the gas-phase dissociation AlMe2(NHtBu)⁻ → AlMe(NHtBu)⁻ + CH3 by ωB97M-V//ωB97X-D3(BJ) (remark: not checked against measurements; the ion is at best metastable) -> ΔE of dissociation at 0 K 2.27 eV
zinc-blende CdS in #216, point defect H_S by HSE06 (remark: this method missed its lab check) -> q_max (stable charge states) 1 e, lowest stable charge state q 0.00 e
ZrBr4 adsorbed on Si-terminated ZrSi2(021) (axes c < a < b) by rev-vdW-DF2 (remark: this method missed its lab check) -> energy of adsorption (negative = exothermic) -1.75 eV, formation energy referenced to solid Zr and gas-phase HBr and H₂ -7.29 eV
corundum (Al₂O₃), point defect Rh_Al, global-minimum configuration found for each charge state by HSE06 (remark: the supercell may bias an open shell's anisotropy; not checked against measurements) -> ε(0/-1) − E_VBM at ΔV/V = -1.5% (hydrostatic) 5.462 eV, ε(0/-1) − E_VBM at ΔV/V = +1.5% (hydrostatic) 5.269 eV, ε(0/-1) − E_VBM at -2% biaxial (001) strain 5.497 eV, ε(0/-1) − E_VBM at +2% biaxial (001) strain 5.004 eV, ε(0/-1) − E_VBM for the lowest-energy orientation under [100] uniaxial stress at -1% strain 5.359 eV, ε(0/-1) − E_VBM for the lowest-energy orientation under [100] uniaxial stress at +1% strain 5.273 eV
a-SiO₂ (4.1 OH/nm²) after the reaction O-H* + Mo(NMe2)4 → O-Mo(NMe2)3* + HNMe2, reaction Mo(NMe2)3* + H2 → MoH(NMe2)2* + HNMe2, lateral cell area: 1.45 nm² by ωB97M-V//r²SCAN+rVV10 (remark: not checked against measurements; one patch of a glass that a learned potential made; the slab has a lower form) -> reaction energy from the separated reactants to the adsorbed products -0.06 eV
a-InGaZnO (In:Ga:Zn = 2:1:1), O atom (neighbours Ga at 2.04 Å (which has 5 O), In at 2.16 Å (4 O), In at 2.17 Å (7 O), In at 2.32 Å (6 O); 2.62 Å from the defect) at an O vacancy (charge +1; the missing O was bonded to 3 In and 1 Zn; nearest metals In at 1.9 Å, Zn at 2.2 Å, In at 2.3 Å, In at 2.4 Å and Ga at 3.3 Å) by r2SCAN (remark: a learned potential made the glass; this form is never the stable one in HSE06) -> site-projected s spin magnetisation (PAW sphere) 0.009 electrons, atomic p spin population (PAW sphere) 0.091 electrons
t-phase (P42/nmc) HfO₂ with Gd and Ti dopants on 6.25% and 3.12% of the cation sites and compensating vacancies on 1.56% of the O sublattice, zero external stress, random alloy modelled by one Hf₂₉Gd₂TiO₆₃ SQS by HSE06 (remark: not checked against measurements; the tetragonal cell is distorted, and is tetragonal only on average) -> mean electronic dielectric constant 4.43
oxygen vacancy in amorphous In–Ga–Zn–O (In:Ga:Zn = 2:3:1), simulation cell of 174 atoms, sample ID 3 by DD-PBE0 + transition-state theory with r²SCAN prefactors (remark: a learned potential made the glass; not checked against measurements) -> log10 D (cm²/s) at 100 °C, q = +2 -20.9, log10 D (cm²/s) at 200 °C, q = +2 -16.9, log10 D (cm²/s) at 300 °C, q = +2 -14.5, log10 D (cm²/s) at 400 °C, q = +2 -12.8
a-InGaZnO (In:Ga:Zn = 2:1:2), hydroxyl's O at interstitial H (charge -1; with two electrons trapped on metals) by LAK on r²SCAN geometries (remark: such values missed their lab check; a learned potential made the glass; most sites may ionize in a larger cell; some sites aren't minima in HSE06; most sites include a lasting rearrangement of the glass; most sites are probably less stable than at charge +1) -> 3-site mean of the magnitude of C_Q = eQV_zz/h for O-17 bound to 1 In and 2 Zn 5.94 MHz
TaN(001)–amorphous Al₂O₃–TaN(001) junction with O added at an areal density of 4.8 nm⁻², mean line of the regular Ta atoms inside the electrode in a stack by PBEsol on r²SCAN geometries (remark: one small model of the interface; the stack has a lower, rebuilt form) -> SD of the initial-state Ta 4f CLS over atomic sites 0.23 eV
cubic Au in #225, shear plane (110), shear direction [001], remaining stresses zero by r2SCAN (remark: past the first instability in r2SCAN) -> true shear stress at a shear strain of 10.5% 1.97 GPa, true shear stress at a shear strain of 12.2% 2.08 GPa, true shear stress at a shear strain of 14% 2.12 GPa, true shear stress at a shear strain of 15.8% 2.07 GPa, true shear stress at a shear strain of 17.5% 1.98 GPa
amorphous In-Ga-Zn oxide (In:Ga:Zn = 1:2:1), O atom (bonded to 1 In and 3 Ga; 3.91 Å from the defect) at an O vacancy holding two H (charge 0; as two H on metals; the missing O was bonded to 1 In, 2 Ga and 1 Zn; nearest metals Zn at 1.9 Å, Ga at 2.0 Å, In at 2.2 Å, Ga at 3.0 Å and Ga at 3.2 Å) by HSE06 on r²SCAN geometries (remark: such values missed their lab check; a learned potential made the glass; includes a lasting rearrangement of the glass) -> nuclear quadrupole coupling constant C_Q of ¹⁷O 4.48 MHz
gas-phase ligand exchange Rh(C2H4)2Cp + Al(CH3)3 → Rh(C2H4)2(CH3) + Al(CH3)2Cp by r²SCAN-D4//ωB97X-D3(BJ) (remark: not checked against measurements) -> enthalpy of the singlet transition state for step 2 of 2 relative to the separated reactants at 298 K 62.5 kJ/mol
4H-CSi, Cl_C–Hᵢ center, 4H polytype, charge +1, spin 1/2, on the quasi-cubic site of C, about C1 symmetry, nucleus: H with 1 Si at 1.47 Å, part of the defect, 5.31 Å from the atom with the most spin by DD-PBE0 on HSE06 geometries -> A_iso(¹H) 5.68 MHz, axial component b of the ¹H hyperfine tensor (with A∥ = a + 2b) 0.28 MHz, net unpaired spin inside the atomic Voronoi polyhedron 0.003 electrons
loss of H⁺ from [Al(SO₄)(H₂O)₅]⁺ to give [Al(SO₄)(OH)(H₂O)₄] in water, ligand, in any protonation state: sulfate by r²SCAN-D4/SMD//B3LYP-D4 with no outer waters and a literature proton hydration energy (remark: the same calculation in ωB97M-V/SMD missed its lab check; the method's mean absolute error on like measurements is 4.0 log units) -> pK_a at 25 °C 1.6
gas-phase electron-impact dissociative ionization e + InF(NH₂) → InF⁺ + NH₂ + 2e by ωB97M-V//ωB97X-D3(BJ) (remark: not checked against measurements) -> minimum energy thermochemically required for the reaction at 0 K 10.82 eV
gaseous ZrCl2(OH)2⁺, doublet, cation of: dichlorodihydroxozirconium by ωB97X-D3(BJ) -> Hirshfeld charge of the zirconium atom 1.01 e, Hirshfeld (stockholder) charge of each Cl atom 0.08 e, q_Hirshfeld per OH ligand -0.09 e, Hirshfeld spin population on the Zr atom 0.00, Hirshfeld ρ_s per Cl atom 0.50, Hirshfeld spin population per hydroxo ligand 0.00
a-InGaZnO (In:Ga:Zn = 1:1:4), In atom (bonded to 6 O; 2.57 Å from the defect) at interstitial H (charge -1; as a hydroxyl; nearest metals In at 2.4 Å, Zn at 2.5 Å, In at 2.6 Å, Zn at 2.6 Å and Ga at 3.5 Å) by LAK on r²SCAN geometries (remark: such values missed their lab check, which had only other elements; a learned potential made the glass; it may ionize in a larger cell; metals trap two of the electrons, and in HSE06 such forms are almost never as stable as charge +1) -> quadrupole coupling constant C_Q of ¹¹⁵In 252 MHz
a-Si₃N₄ slab terminated by NH₂ (4.3 nm⁻²) and NH (4.3 nm⁻²), reaction [C2H3O2]* + Mo(CO)6 → [C2H3O2]Mo(CO)5* + CO at a full inhibitor layer of acetic acid (bound by AcOH + NH2* → C2H3O2* + NH3; 4.3 per nm²), less one molecule per cell,, lateral cell area: 1.16 nm² by HSE06-D3(BJ)//r²SCAN+rVV10 (remark: not checked against measurements; its edge-sharing tetrahedra may be unusually reactive; one patch of a glass that a learned potential made; the slab has a lower form) -> ΔE_TS (vs. separated reactants) 0.63 eV, activation energy from the adsorbed state 1.28 eV, reaction energy from the separated reactants to the adsorbed products 0.02 eV, overall reaction energy, separated reactants to separated products 0.21 eV
the gas-phase dissociative ionization e⁻ + SnCl3(OPh) → SnCl2(OPh) + Cl⁺ + 2 e⁻ by B2GP-PLYP-D3(BJ)//ωB97X-D3(BJ) (remark: not checked against measurements; spin-contaminated) -> minimum energy thermochemically required for the reaction at 0 K 16.26 eV
hydroxylated monoclinic HfO2(-111), with 2.3 terminal OH and 2.3 bridging OH per nm², reaction O-H* + AlMe3 → O-AlMe2* + CH4 (first ligand exchange), 1.31 nm² cell by ωB97M-V//r²SCAN+rVV10 (remark: r2SCAN+rVV10 missed its lab check on barriers) -> activation barrier relative to the adsorbed state 0.73 eV, relative energy of the transition state (zero = separated reactants) -1.43 eV, energy barrier of the reverse surface reaction, from adsorbed products 1.81 eV
2H-MoSe2 (P63/mmc) with As on 1% of the Se sites (3.2×10²⁰ cm⁻³), bulk layered crystal, periodic array of neutral dopants, at the undoped r2SCAN+rVV10 lattice, no spin-orbit coupling by r²SCAN on r²SCAN+rVV10 geometries (remark: not checked against measurements) -> band velocity at E_F normalised to the undoped value after correction for band folding by the dopant array 0.95, spectral weight of the unfolded band at the Fermi surface 80 %, projection of the band onto As atoms at the Fermi surface 3.7 %, percentage contribution of the replaced atom to the undoped band at the Fermi level 0.3 %
Ir(111)-(2×2)-O (θ = 1/4, fcc sites), surface Ir atom (bonded to 9 Ir, and to F of the adsorbate; 1.3 Å below the adsorbate-free surface's top heavy atom) beside intact adsorbed BF3, adsorption density 0.98 nm⁻² by PBEsol ΔSCF on r²SCAN+rVV10 geometries (remark: its lab check passed, but had no case like this; a bond of the surface opens) -> Ir 4f7/2 BE (vs. E_F, one-point calibration to experiment) 60.53 eV, ΔBE(Ir 4f7/2) vs. the substrate peak -0.28 eV
orthorhombic MoN in #62, neutral point defect V_Mo, element-rich limits at μ_i = μ_i(pure element) or where a vacancy formation energy reaches zero, other compounds neglected by r2SCAN (remark: not checked against measurements; the perfect host can distort, which makes this less sure) -> E_f (Mo-rich) 1.04 eV, E_f (N-rich) 0.01 eV
initially clean GaAs(110) after adsorption of 4.4 Cl atoms per nm², removal of one surface atom as GaCl(g), lateral cell area of 1.35 nm² by HSE06//r²SCAN+rVV10 (remark: not checked against measurements; a rebuilt layer, which a real surface needn't reach; an upper bound) -> removal energy of the most easily removed site found, with surface species providing any ligands 3.28 eV
3R-MoS₂ in #160, point defect Ge_S, Wyckoff 3a site, 3-fold coordinated by Mo, mean neighbour distance 2.40 Å by DD-RSH-CAM -> PL band width W(300 K) for hole capture by the -2 state 0.19 eV
reaction of [Pd(H₂O)₄]²⁺ with NH₃ in water to give [Pd(NH₃)(H₂O)₃]²⁺ and H₂O by ωB97M-V/C-PCM//B3LYP-D4 with no outer waters (remark: the same calculation in ωB97M-V/SMD missed its lab check) -> log₁₀ K_bind (25 °C) 16.5
Si-doped tetragonal ZrO₂ (P42/nmc) with 6.25% of the cation sites substituted, epitaxially strained to the (111) plane of the polar phase at 0% biaxial strain, in its own lowest-energy orientation, single Zr₃₀Si₂O₆₄ SQS by PBEsol (remark: not checked against measurements) -> mean electronic dielectric constant 5.42
amorphous InGaZnO4, Zn atom (bonded to 4 O; 3.83 Å from the defect) at an O vacancy holding two H (charge +2; as one H on metal and a hydroxyl; the missing O was bonded to 1 In, 1 Ga and 1 Zn; nearest metals Zn at 1.9 Å, Ga at 2.0 Å, In at 2.5 Å, Ga at 2.7 Å and Ga at 3.1 Å) by LAK on r²SCAN geometries (remark: such values missed their lab check; a learned potential made the glass) -> zinc-67 quadrupolar coupling C_Q 21.2 MHz
product complex of the gas-phase silylation Mo((CH3)3CN)2(N(CH3)2)2 + Si2H6 → Mo((CH3)3CN)2(N(CH3)2)(SiH3) + SiH3N(CH3)2, spin multiplicity 1 by ωB97M-V//ωB97X-D3(BJ) (remark: not checked against measurements) -> enthalpy change from the free reactants at 298 K -70.0 kJ/mol
lead-doped SnO₂ (space group P42/mnm) with 6.25% of the tin substituted (1.7×10²¹ dopant atoms/cm³), neutral dopants arranged periodically, fixed undoped r2SCAN cell, without spin-orbit interaction by TASK on r²SCAN geometries (remark: the same calculation in HSE06 missed its lab check) -> computed doping-induced band gap change between the host-like band edges -0.256 eV
AlMeCl2 adsorbed on TiN(111), with a full layer of NH in the places of the next N, molecular adsorbate, areal density 1.08 nm⁻² by r²SCAN+rVV10 (remark: not checked against measurements; an idealized termination; counts from the monomer, though the vapour can be largely dimers) -> adsorption energy, defined as E(adsorbate/surface) − E(surface) − E(free adsorbate) -1.69 eV